DFT results

compound, space group, case, theory, remark, "binding energy of interstitial O to the vacancy (positive if they attract, without zero-point energy) [eV]", "binding energy of interstitial O to the vacancy (positive if they attract, with zero-point energy from r2SCAN) [eV]"
Ta₅N₆, "P6₃/mcm, no. 193", "oxygen trapped by the nitrogen vacancy, O with 5 Ta and 1 N neighbors", PBEsol on rescaled r2SCAN geometries, "not checked against measurements; the real crystal is probably full of vacancies, unlike this ideal one", 4.74, 4.77